Simulation summary

With r2SCAN+rVV10, we obtain for CsTmSiS₄ [P2₁2₁2₁, No. 19] a me* of 1.40 mₑ.
With r2SCAN, we obtain for Li3SrCrN3 [R-3] a ΔHf of -0.82 eV atom⁻¹.
Calculations on SrCaZn2 [P4/mmm] with r2SCAN yield a ΔHf of -0.18 eV atom⁻¹.
Calculations on LaYRhPd [Amm2, No. 38] with r2SCAN yield a L* value of 78, a CIE a* of 0.00, a b* of 4 and a CIE 1976 a,b chroma of 4.
With r2SCAN, we obtain for NiAuGa [Cmcm, No. 63] a ΔHf of -0.22 eV atom⁻¹.
Calculations on Ag3VO4 [Pmn21] with r2SCAN shifted to the HSE06 gap yield a real part of the refractive index for E ∥ a at 589 nm of 2.32, a real part of the refractive index for E ∥ b at 589 nm of 2.33 and an index of refraction along c at a wavelength of 589 nm of 2.30.
With r2SCAN, we obtain for Y₂Cu₄SnGe₃ [P4̄m2, No. 115] a worst-axis ρ0λ of 26.4 ×10⁻¹⁶ Ω m².
Calculations on Sc₂PtS [Cmcm, No. 63] with r2SCAN yield a 3d orbital population per Sc atom (occupied states) of 1.8, a normalized first moment of the occupied Sc 3d projected density of states about EF of -2.96 eV, a 5d orbital population per Pt atom (occupied states) of 9.0, a normalized first moment of the occupied Pt 5d projected density of states about EF of -3.66 eV, a 3p orbital population per S atom (occupied states) of 4.8 and a normalized first moment of the occupied S 3p projected density of states about EF of -5.21 eV.
With r2SCAN, we obtain for Pd₈CuP₂ [C2/m, No. 12] a L* value of 80, a CIE a* of 0.00, a b* of 3 and a CIE 1976 a,b chroma of 3.
Calculations on CaRhAuGa₂ [P4/nmm, No. 129] with r2SCAN yield an average volume per atom of 19.3 Å³/atom.
Calculations on K₂Ba₂US₆ [C2/m, No. 12] with r2SCAN+rVV10 yield a mean Bader atomic volume of potassium of 22.6 Å^3, a mean Bader atomic volume of barium of 27.9 Å^3, a mean Bader atomic volume of uranium of 17.5 Å^3 and a mean Bader atomic volume of sulfur of 36.4 Å^3.
With r2SCAN+rVV10, we obtain for BaAl₂SnS₆ [C2/c, No. 15] a size of the Al NMR quadrupolar coupling CQ of 2.05 MHz, an Al NQR frequency ν_NQR (highest line) of 0.579 MHz, a Vzz(Sn) of 4.46 ×10²¹ V/m² and an electric field gradient asymmetry η at the tin nucleus of 0.73.
Calculations on LaIrZn11 [C2/m] with r2SCAN yield an average volume per atom of 15.8 Å³/atom.
Calculations on SrZrV₂O₈ [C2/m, No. 12] with r2SCAN yield an elastic stiffness constant C11 of 69.5 GPa, an elastic stiffness constant C12 of 42.0 GPa, an elastic stiffness constant C13 of 28.3 GPa, an elastic stiffness constant C22 of 162 GPa, an elastic stiffness constant C23 of 56.0 GPa and an elastic stiffness constant C33 of 109 GPa.
Calculations on TaVGaC [P6₃mc, No. 186] with r2SCAN yield a Vzz(Ta) of 12.9 ×10²¹ V/m², an electric field gradient asymmetry η at the tantalum nucleus of 0.00, a size of the Ta NMR quadrupolar coupling CQ of 989 MHz, a Ta NQR frequency ν_NQR (highest line) of 212 MHz, a Vzz(V) of 0.39 ×10²¹ V/m² and an electric field gradient asymmetry η at the vanadium nucleus of 0.00.
Calculations on La₃AuIn₂ [P4/mmm, No. 123] with r2SCAN yield a bare conduction-electron plasma energy Ep of 3.80 eV, a smallest principal value of unscreened ħω_p of 3.70 eV, an energy of the lowest-lying plasmon of 11.51 eV, a −Re(ε)/Im(ε) at a wavelength of 633 nm of 0.27, a solar absorptance of an opaque sample of 39 % and a visible light transmission (VLT) through a 10 nm film of 25 %.